DFT results

Formula	Symmetry	Case	Functional	Remark	E_surf [J m-2]
magnesium silver aluminum sulfide (Mg₂AgAlS₄)	I-42m	(100) surface, 11.3 Å thick	r²SCAN+rVV10	-	1.1
PtTl₂Cl₅Br	I4mm	(100) surface, 10.4 Å thick	LDA	doubtful: it includes the strain energy of another functional's geometry	0.2
radium cadmium phosphide (RaCd₂P₂)	P-3m1	(11-20) surface, 4.4 Å thick	PET-MAD-S 1.6 (machine-learned potential)	-	0.6
AuAg₅ intermetallic	P-62m	(10-10) surface, 12.9 Å thick	PBEsol	-	1.2
ordered Zr₀.₆Ti₀.₄N	Immm	(010) surface, 8.9 Å thick	PET-MAD-S 1.6 (machine-learned potential)	-	1.3
Ru2NiGeSi2	P4/mmm	(110) surface, 4.2 Å film	PBEsol	-	1.5
magnesium hexafluorostannate	R-3	(11-20) surface, 10.6 Å thick	HSE06	-	0.7
nickel zinc germanide (Ni₂Zn₂Ge)	P-3m1	(10-10) surface, 3.4 Å thick	LDA	doubtful: it includes the strain energy of another functional's geometry	2.0
FeZn2	I4/mmm	(110) surface, 5.5 Å film	MACE-MPA-0 (machine-learned potential)	-	1.2
Ba2AuN	R-3m	(11-20) surface, 14.0 Å film	HSE12s+SOC	doubtful: it includes the strain energy of another functional's geometry	0.4
barium strontium scandium oxide (BaSr₂Sc₂O₆)	I4/mmm	(101) surface, 8.0 Å thick	HSE06	-	0.7
iridium cobalt germanide (IrCoGe₂)	P4/mmm	(110) surface, 6.2 Å thick	PBEsol	-	1.0
ordered MgSe₀.₅Te₀.₅	R-3m	(11-20) surface, 6.0 Å thick	SCAN	doubtful: it includes the strain energy of another functional's geometry	0.8
AgCu	P4/nmm	(100) surface, 8.5 Å film	PET-MAD-S 1.6 (machine-learned potential)	-	1.3
Au₅Ag₂Cu intermetallic	I4/mmm	(100) surface, 8.0 Å thick	HSE06	doubtful: it includes the strain energy of another functional's geometry	1.0
BaAg₂ intermetallic	P6/mmm	(11-20) surface, 12.0 Å thick	PBEsol	-	0.7